DFT results

wurtzite zinc oxide (space group No. 186), defect pair of a substitutional Ag impurity at the Zn site and a Zn vacancy, total magnetic moment 1 μB for q = -2 and 0 μB for q = -3; HISS (remark: the pair isn't bound at some charges; an unsure charge correction); ΔQ in the one-dimensional configuration coordinate diagram (-2/-3): 5.64 amu^½ Å; peak atomic displacement for the -2/-3 charge-state pair: 0.54 Å
diamond-cubic germanium (space group No. 227), defect pair of a substitutional S impurity and a substitutional Sn impurity, total magnetic moment 1 μB for q = +1 and 0 μB for q = 0; HSE06 (remark: it has rearranged away from the named sites); ΔQ in the one-dimensional configuration coordinate diagram (+1/0): 8.61 amu^½ Å; peak atomic displacement for the +1/0 charge-state pair: 1.17 Å
bixbyite indium oxide (space group No. 206), defect pair of a substitutional Sn impurity at the In site and an In vacancy, In sites with 6 O ligands, mean bond length 2.18 Å, and 6 O ligands, mean bond length 2.19 Å, net spin moment 2 μB when the charge is +2 and 1 μB when it is +1; r2SCAN (remark: one charge would lose its carrier to a band); ΔQ in the one-dimensional configuration coordinate diagram (+2/+1): 1.94 amu^½ Å; peak atomic displacement for the +2/+1 charge-state pair: 0.10 Å
molybdenite (molybdenum disulfide) (space group No. 194), substitutional Ti impurity at the Mo site, total magnetic moment 0 μB for q = 0 and 1 μB for q = -1; HSE06; ΔQ in the one-dimensional configuration coordinate diagram (0/-1): 0.34 amu^½ Å; peak atomic displacement for the 0/-1 charge-state pair: 0.01 Å
rhombohedral lanthanum aluminate (space group No. 167), substitutional Sb impurity at the Al site, total magnetic moment 0 μB for q = +2 and 1 μB for q = +1; HISS (remark: one charge is never the lowest (negative U)); ΔQ in the one-dimensional configuration coordinate diagram (+2/+1): 1.62 amu^½ Å; peak atomic displacement for the +2/+1 charge-state pair: 0.12 Å
sinoite (disilicon dinitride oxide), substitutional Co impurity at the Si site, total magnetic moment 5 μB for q = 0 and 4 μB for q = -1; DD-r2SCAN; ΔQ in the one-dimensional configuration coordinate diagram (0/-1): 1.16 amu^½ Å; peak atomic displacement for the 0/-1 charge-state pair: 0.13 Å
In on Al's site near the interface of amorphous Al2O3 on amorphous InGa3Zn2O8, 2.3 Å into the amorphous Al2O3 from interface 2, at a site bonded to 4 O; HSE06 (remark: one site in one model; involves a charge at which the stack's own anions bond to each other; this method missed its lab check; includes rebonding); ΔQ = (Σ m_i ΔR_i²)^½ between charge states +2 and 0: 12.9 amu^½ Å
zinc-blende indium phosphide, substitutional Nb impurity at the In site, total magnetic moment 1 μB for q = +1 and 2 μB for q = 0; DD-r2SCAN; ΔQ in the one-dimensional configuration coordinate diagram (+1/0): 1.38 amu^½ Å; peak atomic displacement for the +1/0 charge-state pair: 0.05 Å
wurtzite AlN (space group P63mc), Mo on Al's site, net spin 1 μB at charge +2 and 2 μB at charge +1; HISS; ΔQ in the one-dimensional configuration coordinate diagram (+2/+1): 1.14 amu^½ Å; peak atomic displacement for the +2/+1 charge-state pair: 0.09 Å
monoclinic zirconia (space group No. 14), substitutional Be impurity at the Zr site, total magnetic moment 1 μB for q = -1 and 0 μB for q = -2; r2SCAN (remark: it has rearranged away from the named sites; one charge is never the lowest (negative U)); ΔQ in the one-dimensional configuration coordinate diagram (-1/-2): 2.26 amu^½ Å; peak atomic displacement for the -1/-2 charge-state pair: 0.17 Å
α-alumina (space group No. 167), Cu interstitial, total magnetic moment 1 μB for q = +2 and 0 μB for q = +1; r2SCAN; ΔQ in the one-dimensional configuration coordinate diagram (+2/+1): 1.31 amu^½ Å; peak atomic displacement for the +2/+1 charge-state pair: 0.15 Å
cubic diamond (carbon), S–vacancy pair, total magnetic moment 1 μB for q = -1 and 0 μB for q = -2; DD-r2SCAN; ΔQ in the one-dimensional configuration coordinate diagram (-1/-2): 0.44 amu^½ Å; peak atomic displacement for the -1/-2 charge-state pair: 0.04 Å